{"compound": "reaction Zr(N(CH3)2)3Cp(g) + 4 AlH3(N(CH3)3)(g) → ZrAl3(s) + AlCp(g) + 4 N(CH3)3(g) + 3 CH3NCH2(g) + 15/2 H2(g)", "method": "optB88-vdW//rev-vdW-DF2", "remark": "this method missed its lab check, putting depositions too far uphill", "ZPE-uncorrected reaction energy (electronic energies only) [eV]": 5.84, "Δ_rG at 200 °C, p_i = 1 bar for every gas [eV]": -1.39, "Δ_rG at 300 °C, p_i = 1 bar for every gas [eV]": -2.73, "Δ_rG at 400 °C, p_i = 1 bar for every gas [eV]": -4.08}
{"compound": "amorphous In-Ga-Zn-O (In:Ga:Zn = 4:1:1)", "system": "O atom (bonded to 1 In, 1 Ga and 1 Zn; to 2 In, 1 Ga and 1 Zn without the defect; 3.31 Å from the defect) at an O vacancy holding one H (charge -1; as H on metal; the missing O was bonded to 4 In; nearest metals In at 1.8 Å, In at 2.1 Å, In at 2.5 Å, In at 2.5 Å and Ga at 3.4 Å)", "method": "LAK on r2SCAN geometries", "remark": "such values missed their lab check; a learned potential made the glass; it may ionize in a larger cell; metals trap two of the electrons, and in HSE06 such forms are almost never as stable as charge +1", "¹⁷O quadrupolar coupling constant C_Q [MHz]": 4.75}
{"compound": "alpha-quartz SiO2", "space_group": "P3221", "system": "O interstitial neighboring a substitutional Zr impurity at the Si site, spin magnetic moments of 1 and 0 μB in charge states -1 and -2, respectively, metastable in charge state -1", "method": "HSE06 + one-dimensional multiphonon theory", "remark": "the repulsion is overstated; depends on where the coupling is taken; such values missed their lab check badly, and real capture can be far faster", "direct nonradiative multiphonon electron capture cross section at room temperature, initial charge state -1 [cm²]": 1.3e-22, "direct nonradiative multiphonon electron capture cross section at T = 150 K, initial charge state -1 [cm²]": 1.1e-24, "direct nonradiative multiphonon electron capture cross section at T = 450 K, initial charge state -1 [cm²]": 2.3e-21, "electron trapping coefficient at room temperature via direct multiphonon emission, trap charge state -1 prior to capture [cm³/s]": 2.2e-15, "activation energy of the electron capture cross-section near 300 K, charge state -1 [eV]": 0.18}
{"compound": "MgO", "space_group": "Fm-3m", "system": "B on Mg's site next to Na on Mg's site, charge -1, spin 1/2, about Cs symmetry", "method": "r2SCAN on HSE06 geometries", "total net spin on boron atoms [electrons]": 0.64, "total net spin on magnesium atoms [electrons]": 0.07, "total net spin on sodium atoms [electrons]": 0.01, "total net spin on oxygen atoms [electrons]": 0.29}